## TaMo$_{2}$ (No. 164)
r2SCAN meta-GGA results
V/N: 16.3 Å³ per atom

## Sc$_{3}$ZrC$_{2}$S$_{2}$ (No. 156)
r2SCAN meta-GGA results
elastic constant C$_{11}$: 282 GPa
elastic constant C$_{12}$: 74.6 GPa
elastic constant C$_{13}$: 71.1 GPa
elastic constant C$_{33}$: 288 GPa
elastic constant C$_{44}$: 103 GPa
elastic constant C$_{14}$: -3.2 GPa